First-principles data

PBE0-D3(BJ)//ωB97X-D3(BJ) run on gas-phase dissociative electron attachment e⁻ + MoCl5(OSiMe3) → MoCl5 + OSiMe3⁻ (remark: not checked against measurements) finished: 0 K thermochemical threshold energy = -0.24 eV
CCSD(T)//ωB97X-D3(BJ) run on the gas-phase ion-pair formation e⁻ + ZnMePh → ZnPh⁺ + CH3⁻ + e⁻ (remark: not checked against measurements) finished: 0 K thermochemical threshold energy = 10.28 eV
ωB97M-V//ωB97X-D3(BJ) run on gas-phase ion-pair formation e⁻ + Fe(chd)(CO)3 → Fe(chd)(CO)2⁻ + CO⁺ + e⁻, chd: 1,3-cyclohexadiene (remark: not checked against measurements; the double hybrid and the other functionals disagree) finished: 0 K thermochemical threshold energy = 14.45 eV
B2GP-PLYP-D3(BJ)//ωB97X-D3(BJ) run on gas-phase dissociative ionization e⁻ + Te(NH2)(NHtBu) → Te(NHtBu)⁺ + NH2 + 2 e⁻ (remark: not checked against measurements; a ground state's spin is unsure) finished: 0 K thermochemical threshold energy = 9.61 eV